formula & space group & case & theory & remark & result \\
\hline
Al(CH3)3 adsorbed on Al-terminated Al3Ta(110) precovered with 7.2 Br per nm² & - & 1.4 nm² cell & RPBE//rev-vdW-DF2 & the same calculation in rev-vdW-DF2 missed its lab check on clean surfaces; the surface itself rearranges; the layer rearranges into a lower form than its reference; an adsorbed state may be short-lived; the layer has a lower arrangement that the search missed; may include a further rebuilding of the surface; it binds differently on the clean surface & change in adsorption energy from the clean surface (positive if weaker) 0.62 eV \\
glassy La$_2$Si$_2$O$_7$ & - & reaction Si-O + HBr → Si-Br + H-O of one molecule with one Si-O bond, single typical site: bond length 1.66 Å, Si under attack with 4 O neighbors, departing O with 2 Si neighbors and a bond angle of 118° & r²SCAN+rVV10 & a learned potential made the glass; other bonds change too; the highest of 3 saddles; rough, as the saddle's unstable mode wasn't resolved; a higher saddle may lie on the way & zero-point correction to the transition-state energy (relative to the free gas and the empty glass) 0.06 eV \\
the reaction Al(Me-amd)I2* → Al(Me-amd)I* + I* on Al-terminated NiAl(100) & - & Me-amd: N,N'-dimethylacetamidinate & harmonic transition-state theory on rev-vdW-DF2 & this method missed its lab check on barriers; a bond is so stretched that an adsorbate may be little more than its pieces; close to its periodic image, so may depend on the cell's size; no saddle was found on the path & log10 of the forward rate constant in s⁻¹ (200 °C) 11.0; log10 of the forward rate constant in s⁻¹ (300 °C) 11.4; log10 of the forward rate constant in s⁻¹ (400 °C) 11.7 \\
gallium nitride & - & Tc atom occupying a Ga lattice site, net charge +2, S = 1 spin state, roughly trigonal (C_3v) & PBEsol on HSE06 geometries & - & net spin on all the Ga atoms 0.19 electrons; net spin on all the N atoms 0.52 electrons; net spin on all the Tc atoms 1.29 electrons \\
one H2 molecule on free-standing graphene with a ten-atom hole (two fused rings) whose 8 rim atoms each carry one H & - & - & transition-state theory on RPBE-D3(0) on r²SCAN+rVV10 geometries & not checked against measurements; rough, by a factor of ten or more; no tunnelling & log10 of the rate of crossing the barrier through the sheet in s⁻¹ (per opening, from the gas at 1 bar, 25 °C) 8.5; log10 of the rate of crossing the barrier through the sheet in s⁻¹ (per opening, from the gas at 1 bar, 400 °C) 8.2 \\
non-crystalline Si$_3$N$_4$ functionalized with NH$_2$ at 4.3 groups/nm² and NH at 4.3 groups/nm² & - & C atom (in a molecule with no bond to the surface; bonded to 3 F and C; one of 2 alike) of intact adsorbed hexafluoroacetylacetone (enol), adsorbed at a surface density of 0.86 × 10¹⁴ per cm² & PBEsol ΔSCF on r²SCAN+rVV10 geometries & its lab check passed, but had no case like this; one small patch, and a learned potential made the glass; the surface is metastable, as it has a lower form; at best metastable, as a reacted form is lower; less sure, as electrons probably drifted into a level that the hole pulls down & core-level C 1s binding energy (from the vacuum level of the adsorbate-free surface, calibrated to one measured line) 296.63 eV \\
zinc-doped Hf$_{0.5}$Zr$_{0.5}$O$_2$ in the polar Pca2_1 phase, Zn on 3.12% of cation sites with compensating V_O on 1.56% of O sites & - & biaxially strained (0%) (001) film, single Zr$_{16}$Hf$_{15}$ZnO$_{63}$ SQS, coherent polarization reversal through the tetragonal structure & HSE06 on r²SCAN+rVV10 geometries & not checked against measurements & switching barrier 45.6 meV per formula unit \\
the reaction Rh(C2H4)2(Cp)* + O* → Rh(cyclo[CCHCHCHCH])(C2H4)2* + OH* on Rh(100) & - & - & RPBE//rev-vdW-DF2 & an adsorbate's ring lies on the surface, and has nearly left its metal & activation barrier from the separately adsorbed reactants 1.12 eV \\
amorphous oxide with a metal composition of In:Ga:Zn = 1:2:1 & - & O atom (bonded to 1 In and 2 Zn at 1.87 to 1.99 Å), pristine, quenched model 8 & HSE06 on r²SCAN geometries & such values missed their lab check; a learned potential made the glass & quadrupole coupling C_Q of ¹⁷O 5.93 MHz \\
monoclinic HfO2 & P21/c & In on Hf's site next to Zr on Hf's site, charge +1, spin 1, about C1 symmetry, nucleus: O with 2 Hf at 2.07 to 2.10 Å and 1 In at 2.08 Å, 2.77 Å from the atom with the most spin & HSE06 & - & principal ¹⁷O hyperfine value (smallest in size) -0.56 MHz; principal ¹⁷O hyperfine value (middle in size) -6.89 MHz; principal ¹⁷O hyperfine value (largest in size) -13.1 MHz; core-polarization part of the isotropic ¹⁷O hyperfine coupling 5.09 MHz \\
transition state of the gas-phase ligand exchange MoCp2Cl2 + Al(CH3)3 → Mo(CH3)Cp2Cl + Al(CH3)2Cl & - & via the spin-singlet route & ωB97X-D3(BJ) & spin-contaminated & Mo-Cl distance (breaking bond) 3.85 Å; Mo-Cl Mayer bond order (breaking bond) 0.05; Al-C distance (breaking bond) 2.00 Å; Al-C Mayer bond order (breaking bond) 0.98; Mo-C distance (forming bond) 4.49 Å; Mo-C Mayer bond order (forming bond) 0.00 \\
reaction AlCl2* + CuI* → AlCl2I* + Cu* on Al/Cu-terminated θ-CuAl2(101) & - & - & harmonic transition-state theory on optB88-vdW//rev-vdW-DF2 & the same calculation in rev-vdW-DF2 missed its lab check on barriers; the saddle is only one stage's, and another may be higher; DFT didn't follow the whole path & log10 of the forward rate constant in s⁻¹ (200 °C, per site at unit coverages) 10.4; log10 of the forward rate constant in s⁻¹ (300 °C, per site at unit coverages) 10.6; log10 of the forward rate constant in s⁻¹ (400 °C, per site at unit coverages) 10.8; log10 of the backward rate constant in s⁻¹ (300 °C, per site at unit coverages) 11.0 \\
a-GaZnO (Ga:Zn = 1:1) & - & Zn atom (bonded to 4 O; 2.64 Å from the defect) at an O vacancy with one H 2.2 Å away (charge -1; as H on metal; the missing O was bonded to 2 Ga and 2 Zn; the metals nearest to the vacant site are Ga at 1.4 Å, Ga at 1.6 Å, Zn at 2.1 Å, Zn at 2.6 Å and Zn at 2.7 Å) & r2SCAN & such values missed their lab check; a learned potential made the glass; metals trap two of the electrons & quadrupole coupling C_Q of ⁶⁷Zn 36.3 MHz; field-gradient asymmetry η 0.50 \\
HfZrO4 & Pc & C on O's site next to interstitial H, on the O site with 1 Hf + 2 Zr neighbours at a mean 2.11 Å, net spin 0 μB at charge +3 and 1 μB at charge +2, in a metastable form at charge +2 & HSE06 & it has rearranged away from the named sites; one charge is never the lowest (negative U); such energies were too low in their lab check & vertical emission energy if radiative (electron capture at charge +3) 0.22 eV; vertical photoionization energy (electron release from charge +2) 5.15 eV \\
lone Mg adatom at a step of W(110) whose edge runs along a close-packed row & - & - & r²SCAN+rVV10 & this method missed its lab check on barriers; the slab's magnetism may be an artefact & hopping barrier on the upper terrace 0.254 eV; hopping barrier along the step's foot 0.276 eV; barrier for descending the step by a hop, from its upper edge 0.602 eV; Ehrlich-Schwoebel barrier by a hop (descent saddle less terrace saddle) 0.437 eV \\
reaction Ir(MeCp)(chd)* → Ir(MeCp)* + chd* on Ir(111) precovered with 5.6 NH per nm² & - & 1.61 nm² cell, chd: 1,3-cyclohexadiene & RPBE//rev-vdW-DF2 & the layer has a lower arrangement that the search missed; the search may have missed a lower arrangement of the layer; a lower path, on which other bonds change too, may exist; the clean surface's value is doubtful; DFT didn't follow the whole path; it binds differently on the clean surface & energy of the transition state less that on the clean surface, both relative to the gas 0.53 eV \\
HCl-treated α-cristobalite SiO$_2$(101), 4.9 single silanols and 4.9 added HCl per nm² & - & one impact of a neutral 25 eV Ar atom, incident along the normal, aimed at a point 0.1 Å from the highest Si atom, on a line that passes 1.42 Å from Cl 2.3 Å above the top and 0.07 Å from H 0.8 Å above the top, slab at 0 K, at the moment of the greatest force on the projectile & r²SCAN molecular dynamics & the total energy wasn't well conserved; one trajectory, not a mean & kinetic energy of the projectile 17.33 eV \\
GaInO$_4$Zn & No. 10 & Ga$_{Zn}$-O$_{i}$ complex, cation-ordered cell, M = 0 μB at charge +1, M = 1 μB at charge 0, metastable structure in charge state +1 & HISS & one charge is never the lowest (negative U); the pair isn't bound at some charges & mass-weighted displacement ΔQ between the charge states (+1/0) 6.04 amu^½ Å; largest displacement of an atom between the charge states (+1/0) 0.84 Å \\
4-atom nickel nucleus on the surface of monolayer MoTe$_2$ & - & most stable structure located, not reacted with the substrate & PBEsol & the same calculation in r2SCAN+rVV10 missed its lab check; an atom lies within the surface; rests on an intact structure that is metastable against reacting with the surface; the flat form isn't level & energy per atom relative to the bulk metal 1.06 eV; binding energy per atom against free atoms (positive if bound) 4.40 eV; energy to split into adsorbed clusters of 2 and 2 atoms 0.64 eV \\
N vacancy in the interfacial region of pseudomorphic Al$_{0.5}$Ga$_{0.5}$N on GaN(0001) & - & 3.5-Å depth in Al$_{0.5}$Ga$_{0.5}$N relative to interface 1, where Al$_{0.5}$Ga$_{0.5}$N meets the (0001) Ga-face of GaN, 2 bonds to Al and 2 to Ga & r2SCAN & one site in one model; the same calculation in HSE06 missed its lab check & effective correlation energy U (charge +2) -0.12 eV; effective correlation energy U (charge +1) 2.64 eV; effective correlation energy U (charge 0) 0.38 eV \\
complexation of aqueous TaO(OH)$_3$(H$_2$O)$_2$ by C$_9$H$_7$NO to form Ta(C$_9$H$_6$NO)(OH)$_4$ plus 2 H$_2$O & - & ligand, in any protonation state: 8-hydroxyquinolinate & ωB97M-V/C-PCM//B3LYP-D4 with no outer waters & not checked against measurements, and ωB97M-V/SMD's mean absolute error on binding constants is 9.3 log units & log10 of the equilibrium constant at 25 °C 11.9 \\
oxygen interstitial (O_i) in a-In-Ga-Zn-O with In:Ga:Zn = 2:1:3 & - & mean over sites, Fermi level at the conduction band minimum, against ½O$_2$ & r2SCAN & a learned potential made the glass; not checked against measurements, and a related check on crystals missed & formation energy (charge -2) -0.62 eV \\
(001)-oriented BaTiO$_3$/BaZrO$_3$ perovskite superlattice & - & 2/2 cation-layer stacking, stress-free & LDA & not checked against measurements & energy relative to 0.5 perovskite BaTiO3 + 0.5 perovskite BaZrO3 47.9 meV per formula unit \\
MgZn3Se4 & P-43m & interstitial Ru, an ordered alloy, with the pure elements as reservoirs & HSE06 & a lower state may be missing; a hybrid suits this metal reservoir poorly; not checked against measurements & formation energy with Fermi level in mid gap 2.66 eV; most stable charge with Fermi level in mid gap 1 e; formation energy with Fermi level at valence band top (charge +2) 0.28 eV; formation energy with Fermi level at valence band top (charge +1) 1.34 eV; formation energy with Fermi level at valence band top (charge 0) 3.11 eV \\
Si(111) with a full monolayer of OH groups in on-top sites & - & band of the Si-O stretch of OH bonded to Si (4 modes per cell) at the reacting site after the step O-H* + MoO2Cl2 → O-MoO2Cl* + HCl, 1.2 nm² supercell & r²SCAN+rVV10 & an idealized termination; the product may have lower forms & harmonic wavenumber of the band's lowest mode 804 cm-1; harmonic wavenumber of the band's highest mode 835 cm-1; harmonic wavenumber (as seen by a field normal to the surface) 828 cm-1; harmonic wavenumber (as seen by a field parallel to the surface) 812 cm-1 \\
zinc-blende CdTe & F-43m & vacancy of Cd next to a vacancy of Cd, in its lowest form at each charge & DD-r²SCAN & the pair may not be bound; not checked against measurements & relaxation volume (charge -3, Fermi level at the valence band top) -49.2 Å³; relaxation volume (charge -3, Fermi level at the conduction band bottom) -89.4 Å³; slope of the formation energy with tensile biaxial strain in the (001) plane (charge -3, Fermi level at the valence band top, minimum over orientations) 80 meV/%; slope of the formation energy with tensile biaxial strain in the (001) plane (charge -3, Fermi level at the valence band top, maximum over orientations) 94 meV/%; slope of the formation energy with tensile strain under uniaxial stress along [110] (charge -3, Fermi level at the valence band top, minimum over orientations) 33 meV/%; slope of the formation energy with tensile strain under uniaxial stress along [110] (charge -3, Fermi level at the valence band top, maximum over orientations) 61 meV/% \\
layered hexagonal (held flat) GaN with Be on 4.17% of the cation sites and Si on 4.17% of the cation sites & - & stress-free, one quasi-random Ga44Be2Si2N48 cell & r²SCAN+rVV10 & not checked against measurements & energy relative to the wurtzite phase 484.4 meV per formula unit \\
hydroxylated α-Al2O3(1-102), with 4.1 terminal OH and 4.1 bridging OH per nm², after adsorbing 3.3 HCl per nm² & - & surface unit cell of 1.22 nm² & r²SCAN+rVV10 & the starting surface has a lower form & highest occupied level of the slab's upper half (relative to vacuum) -6.93 eV; lowest unoccupied level of the slab's upper half (relative to vacuum) -1.47 eV \\
amorphous In-Ga-Zn oxide (In:Ga:Zn = 1:3:6) & - & O atom (bonded to 1 Ga and 2 Zn; 2.54 Å from the defect) at an O vacancy holding one H (charge +1; as H on metal; the missing O was bonded to 2 Ga and 1 Zn; nearest metals Ga at 1.8 Å, Ga at 1.8 Å, Zn at 2.6 Å, Zn at 3.2 Å and Ga at 3.4 Å) & LAK on r²SCAN geometries & such values missed their lab check; a learned potential made the glass & quadrupole coupling C_Q of ¹⁷O 3.94 MHz \\
a-InZnO (In:Zn = 1:2) & - & O atom (neighbours Zn at 2.01 Å (which has 4 O), Zn at 2.04 Å (5 O), Zn at 2.09 Å (4 O), In at 2.21 Å (5 O)), defect-free quenched configuration #4, spectral broadening 1 eV, measured ZnO peak used as the energy calibration standard & LAK with a full core hole on r²SCAN geometries & not checked against measurements; a learned potential made the glass & peak cross-section of the O K-edge absorption (1st of 3 peaks) 1.02 Mb; peak cross-section of the O K-edge absorption (2nd of 3 peaks) 1.06 Mb; peak cross-section of the O K-edge absorption (3rd of 3 peaks) 0.37 Mb \\
thermal ALD of RhAl on Al/Rh-terminated RhAl(110) from [RhCl(PF3)2]2, then Al(CH3)2Cl, then H2 & - & doses: 10 Pa for 2 s then 100 Pa for 10 s then 100 Pa for 10 s, with 5 s purges & a mean-field microkinetic model on rev-vdW-DF2 (worse than guessing on published processes) & this model missed its lab check; growth from the precursor alone may be false; self-limited growth, off the film's composition & net Al growth per cycle (100 °C) 4.5 atoms/nm² \\
4H-CSi & - & C$_{Si}$-Ti$_{Si}$ complex, 4H polytype, charge -1, spin 1/2, on the quasi-cubic site of Si and the quasi-cubic site of Si, about C1 symmetry, nucleus: Ti with 4 C at 2.05 to 2.10 Å, part of the defect and with the most spin & HSE06 & transition-metal guests' couplings missed their lab check; the orbital term is left out, and may be large & axial ⁴⁷Ti hyperfine coupling b (A∥ = a + 2b) -12.1 MHz \\